r²SCAN run on Co1 Ga2 Se4(001) (I-4, #82), terminated by half a layer of Ga over 2 Se finished: specific surface energy = 0.69 J/m²
r2SCAN+rVV10 run on C28H28Br2Cd2N4O10(011) (P-1, #2), terminated by H over H and H finished: specific surface energy = 0.25 J/m²
r2SCAN+rVV10 run on ordered SnTe0.2Se0.8(010) (C2/m, #12), terminated by Sn5TeSe4 over Sn5TeSe4 finished: specific surface energy = 0.50 J/m²
r²SCAN run on D019 Fe3Ga(10-10) (P63/mmc, #194), terminated by FeGa over 2 Fe finished: specific surface energy = 1.75 J/m²
r²SCAN run on Ge1 O1 Sc1(101) (P4/nmm, #129), terminated by GeO over Sc finished: specific surface energy = 0.87 J/m²
r²SCAN run on Fe1 H8 Mg2 Na2(110) (Pbam, #55), terminated by H over 2 Na finished: specific surface energy = 0.46 J/m²
r2SCAN+rVV10 run on C2H3KS3(101) (P21/c, #14), terminated by H over H (out of CH), CH (out of KCHS), S, S, KS (out of KCHS), C (out of CH) and H finished: specific surface energy = 0.15 J/m²
r²SCAN run on K4 Mo4 O16 Th1(100) (I41/a, #88), terminated by O (out of MoO) over K, O, Mo (out of MoO) and 2 O finished: specific surface energy = 0.37 J/m²
r²SCAN run on F4 Li1 Sb1(100) (P213, #198), terminated by F over F, Sb and Li finished: specific surface energy = 0.23 J/m²
r²SCAN run on Ca2B2O5 (P21/c), (001) surface, ending in O over Ca finished: specific surface energy = 1.14 J/m²
r²SCAN run on CaAl2O(BO3)2 (R-3c), (0001) surface, ending in half a plane of Ca over O3B finished: specific surface energy = 1.02 J/m²
r²SCAN run on thortveitite-type Ca2As2O7 (C2/m), (010) surface, ending in Ca over 2 O finished: specific surface energy = 0.81 J/m²
r²SCAN run on Co4 Fe3 Si1(001) (I4/mmm, #139), terminated by half a layer of FeSi over 2 Co finished: specific surface energy = 2.89 J/m²
r²SCAN run on Cu4 Nb5 Si4(110) (I4/m, #87), terminated by Cu over NbCuSi finished: specific surface energy = 2.09 J/m²
r²SCAN run on EuRu2Si2 (I4/mmm), (103) surface, ending in Ru over Si finished: specific surface energy = 1.62 J/m²
r²SCAN run on Au4 Ca1 Si2(001) (Cmmm, #65), terminated by half a layer of CaAu2 over Au2Si2 finished: specific surface energy = 1.00 J/m²
r2SCAN+rVV10 run on CaMg2Sb2 (P-3m1), (10-12) surface, ending in Sb over Mg finished: specific surface energy = 0.76 J/m²
r²SCAN run on O6 Rh1 Ru1 Sr2(10-14) (R-3, #148), terminated by half a layer of O over half a layer of O and Sr2RhRuO2 finished: specific surface energy = 1.47 J/m²
r²SCAN run on Ga3 Zr5(10-10) (P63/mcm, #193), terminated by Ga over Zr finished: specific surface energy = 1.88 J/m²
r²SCAN run on Pr11Ni4In9 (Cmmm), (100) surface, ending in 2 Pr over Pr finished: specific surface energy = 1.09 J/m²
r²SCAN run on In1 Yb1 Zn1(11-24) (P63/mmc, #194), terminated by In1 Yb1 Zn1 over In1 Yb1 Zn1 finished: specific surface energy = 0.93 J/m²
r²SCAN run on Al1 Ca6 Mg1(101) (I4/mmm, #139), terminated by half a layer of Mg over Ca finished: specific surface energy = 0.63 J/m²
r²SCAN run on Ag2 As1 Ni2 O6(001) (C2/m, #12), terminated by half a layer of Ag over 3 O finished: specific surface energy = 0.96 J/m²
r2SCAN+rVV10 run on C18H12CuKN2O2(001) (P-1, #2), terminated by H (out of CH) over H, H (out of CH), C, C, C, C (out of CH), 2 H, C, C (out of CH) and CH finished: specific surface energy = 0.12 J/m²